Computed values

At the DFT-PBEsol level, substitutional nickel in cubic Ta (Im$\bar{3}$m) (remark: this method missed its lab check) shows a principal value of the isotropic elastic dipole tensor, P (positive = expansive) of -8.9 eV.